Simulation summary

Q: What does DFT (PBE) give for Ti2ZrHfO8 [P2, monoclinic]?
A: The average volume per atom is 13.1 Å³/atom.

Task: estimate the DFT (PBEsol) result for cubic potassium niobate (remark: without LO-TO splitting).
Answer: ω_max(Γ) 487 cm^-1
Experiment gives it a highest zone-centre phonon of 826 cm⁻¹ (cubic, 710 K, LO3 mode, IR reflectance).

Q: What does optB88-vdW give for Ti2ZrHfGe4Si4 [C222, orthorhombic] (+1.5% uniaxial strain along [010])?
A: The density of states N(E) averaged over approximately E_F ± 0.4 eV is 0.379 states/eV per atom.

Task: estimate the GW (G₀W₀@PBE) result for ZnHgMgTe3 [P3m1, trigonal].
Answer: calculated min. direct gap 0.844 eV

Q: What does PW91 give for Ga2Sc5N7 [R-3m, rhombohedral]?
A: The hole eff. mass (directional harmonic avg.) is 0.659 mₑ.

Task: estimate the Stillinger-Weber (force field) result for Zn5Se3Te2 [Imm2, orthorhombic] (+2% uniaxial strain along [001], other dimensions held).
Answer: total energy per atom referenced to zero strain 3.147 meV per atom and tension-positive uniaxial stress 1.989 GPa

Q: What does DFT (LDA) give for niobium arsenide (NbAs) [Fm-3m, cubic]?
A: The theoretical density is 8.027 g/cm3, the average nearest-neighbor distance is 2.589 angstrom, the a-axis lattice constant is 5.178 angstrom and the mean distance d_avg of the 6 nearest atoms from the As site is 2.589 angstrom.
In the lab, NbAs (tetragonal, I41md) shows a density of 7.93 g/cm³.

Task: estimate the SCAN result for SbVSe4 [P-6m2, hexagonal] (spins alternating (10-10) planes) (remark: doubtful: it includes the strain energy of another functional's geometry).
Answer: energy relative to the solution obtained from ferromagnetic initial spins 141.6 meV per V atom

Task: estimate the SevenNet-l3i5 (machine-learned potential) result for SnSi5C4Ge2 [Cm, monoclinic].
Answer: enthalpy of formation 0.28 eV atom⁻¹

Task: estimate the DFT (PBE) result for AlGa4As2Sb3 [R3m, rhombohedral].
Answer: average volume per atom 28.1 Å³/atom

Q: What does PBE+rVV10L give for Hf2N2O [Cmc2_1, orthorhombic]?
A: The average volume per atom is 20.1 Å³/atom.

Q: What does DFT (r2SCAN) give for ZrTe [P-6m2] (remark: doubtful)?
A: The density of states N(E) averaged over approximately E_F ± 0.2 eV is 0.145 states/eV per atom.